compound & space group & theory & result \\
\hline
LaYPdCu & F-43m & optPBE-vdW & near-Fermi-level density of states (DOS, window half-width ≈ 0.2 eV) 0.829 states/eV per atom \\
Cs2YbBrCl3 & Immm & DFT-r2SCAN & incompressibility 21 GPa \\